Calculated properties

| compound | symmetry | system | theory | result |
|---|---|---|---|---|
| Bi2Si3O9 | P63/m | Mg substituting for Bi, 1 in 4 | r2SCAN meta-GGA | length of lattice vector a 6.683 Å; unit cell dimension c 9.676 Å; mean dopant-site bond length (CN = 3) 1.983 Å; atomic volume change ΔΩ/Ω_0 -2.991 % |
| Nb2MoVS8 | Imm2 | P substituting for S (site 1 of 4), 1 in 16 | r2SCAN+D3(BJ) | length of lattice vector a 3.272 Å; b-axis lattice constant 23.91 Å; unit cell dimension c 5.671 Å; mean dopant-site bond length (CN = 3) 2.369 Å; atomic volume change ΔΩ/Ω_0 -0.444 % |
| In3Ni5 | #65 | - | r2SCAN meta-GGA | length of lattice vector a 6.947 Å; b-axis lattice constant 8.019 Å; unit cell dimension c 3.994 Å; density 9.522 g/cm^3; mean distance to the closest neighbouring atom 2.597 Å; mean bond length at the In site for 12-fold coordination 2.727 Å |
| CaCu3S3 | R-3 | Sc substituting for Ca, 1 in 8 | r2SCAN meta-GGA | length of lattice vector a 6.602 Å; unit cell dimension c 19.62 Å; mean dopant-site bond length (CN = 6) 2.670 Å; atomic volume change ΔΩ/Ω_0 -1.368 % |